DFT (r2SCAN) gives interstitial B in Mo3Si in Pm-3n (another low site, B next to 5 Mo and 2 Si, 1.51 Å from the nearest ideal Mo site) a shortest B-Mo distance of 1.94 Å and a shortest B-Si distance of 2.23 Å.